First-principles data

When a Ga atom (bonded to 5 O; 3.81 Å from the defect) at interstitial H (charge -1; as H on metal; nearest metals Ga at 1.5 Å, Ga at 2.7 Å, Ga at 2.8 Å, Ga at 2.9 Å and Ga at 3.1 Å) in amorphous In-Ga oxide (In:Ga = 1:5) is calculated with DFT-r2SCAN (remark: such values missed their lab check; a learned potential made the glass; usually not the lowest form at this charge; the sign means little, as η is near 1), the ⁷¹Ga quadrupole coupling C_Q (eQV_zz/h) is -10.9 MHz and the quadrupole asymmetry parameter η is 1.